formula & case & theory & net spin magnetization summed over all Ag sites [electrons] & net spin magnetization summed over all Ga sites [electrons] & net spin magnetization summed over all O sites [electrons] \\
\hline
β-gallium oxide & silver-on-gallium substitution (Ag_Ga), charge 0, spin 1, on the Ga site with 6 O at a mean 2.00 Å, about Cs symmetry & r2SCAN on HSE06 geometries & 0.81 & 0.01 & 1.18 \\